First-principles data

Compound; Symmetry; Theory; Result
Sc2Fe3Rh; R-3m; r2SCAN; E_form -0.4 eV per atom
Na4Ba3Pd3; Cmmm; r²SCAN+rVV10; cell volume per atom 35 A^3/atom